DFT results

Task: estimate the DFT (PBEsol) result for In2PAs (R-3m).
Answer: formation energy from the elements -0.04 eV atom⁻¹